Simulation summary

Cl1 Mg2 P1(11-20) surface (space group P-6m2), 6.7 Å slab; PBEsol; surface energy 0.36 J/m^2
Ba3 Ca1 Cl4 F4 (space group I4mm), neutral Ba-site vacancy (VBa) (site 1 of 2), 24-site supercell, all Δμ = 0 relative to the elemental phases; r²SCAN; ΔEf 10.21 eV
Hf1 Se6 Zr2 (space group P-31m); PBE0@PBE; computed bandgap 1.56 eV
BiSb3Te6 (space group Cm), neutral Te vacancy (site 4 of 6), 30-atom cell; PBE+D3(BJ); average displacement of first-nearest-neighbor atoms away from the defect site -0.208 Å; maximum change in position of a host atom 0.276 Å
Al2 N4 Sc1 Y1 (space group Pmm2); PBEsol; formation energy from the elements -1.50 eV per atom
Al1 Ru1 (space group R-3m); PBEsol; mean density of states in a window of roughly ±0.4 eV centred on EF 0.759 states/eV per atom
cadmium chromium selenide spinel, neutral Cd-on-Cr antisite (CdCr), 28-site supercell, all Δμ = 0 relative to the elemental phases; PBEsol; ΔEf 0.99 eV
silver indium sulfide (space group Fdd2), neutral Ag-site vacancy (VAg), 32-atom simulation cell, -1% equibiaxial strain parallel to (110); PBEsol; average displacement of first-nearest-neighbor atoms away from the defect site -0.161 Å; maximum change in position of a host atom 0.192 Å
I1 Mg1 P1 Zn1(11-20) surface (space group P3m1), 8.5 Å slab; optB88-vdW; IP 5.63 eV
AuCuIn (space group Cmcm); SevenNet-l3i5 (machine-learned potential); isotropic shear modulus μ (Hill approximation) 13.85 GPa; VRH-averaged elastic modulus E 39.66 GPa; Poisson's ratio νH in the Hill approximation 0.432; longitudinal sound speed in the polycrystalline material 3.127 km s⁻¹; transverse wave speed cT in a polycrystalline solid 1.081 km s⁻¹; θD from the mean sound velocity 140.8 K
Ge1 N4 Si1 Zn2 (space group Pc), neutral Si-site vacancy (VSi), 32-atom host supercell; PBEsol; total spin magnetic moment of the cell 1.997 μB; highest spin moment of any atom 0.473 μB
Ag4 Bi1 Sb1 Sr1 (space group R3m), Mg dopant on an Ag site (MgAg) (next to 9 Ag, 1 Bi, 3 Sb and 1 Sr), 1-in-16 replacement; PBEsol; ΔE_sub -0.61 eV